At the r2SCAN meta-GGA level, MgMnRhPt in F-43m shows a bulk modulus of 154 GPa.
According to HSE06 hybrid DFT, B2 MgY has a bulk modulus of 44 GPa. As measured, it has a bulk modulus of 42 GPa (Voigt average from measured stiffnesses).
According to PET-OMat-S (machine-learned potential), Ca2MgPt4Ge3 in P-4m2 has a bulk modulus of 97 GPa.
According to DFT (PBEsol), Mg2CuAlTe4 in I-42m has a bulk modulus of 45 GPa.
According to PET-MAD-S 1.6 (machine-learned potential), LiAgSr2Te2F2 in P-4m2 has a bulk modulus of 48 GPa.
At the DFT (PBEsol) level, Ta2Nb2Ir5 in Immm shows a bulk modulus of 291 GPa.
At the optB88-vdW level, Sc2AuIn in P4/mmm shows a bulk modulus of 84 GPa.
At the PET-MAD-S 1.6 (machine-learned potential) level, C4H7BrClNS2 in Cc shows a bulk modulus of 7 GPa.
At the DFT (PBEsol) level, Fe6Co in R-3m shows a bulk modulus of 209 GPa.
At the EAM (force field) level, ZrPd4Au4 in I4/mmm shows a bulk modulus of 151 GPa.
At the HSE06 hybrid DFT level, CsAlSe2 in C2/c shows a bulk modulus of 13 GPa.
At the HSE06+D3 level, GaBr2I in C2/m (with the lattice vectors of ScBr2I) shows a bulk modulus of 9 GPa.